Simulation summary

α-quartz SiO2(0001) surface at a geminal hydroxyl coverage of 9.7 nm⁻², N atom (in C12H33HfN4; bonded to H, 2 C and Hf; donating an H bond to O) of reacted Hf(NEtMe)4 (turned into C12H33HfN4 (with H from the slab, on O)), surface coverage 0.70 nm⁻² by r2SCAN ΔSCF on r2SCAN+rVV10 geometries (remark: its lab check passed, but had no case like this; other products may be lower) -> core-level N 1s binding energy (from the vacuum level of the adsorbate-free surface, calibrated to one measured line) 405.40 eV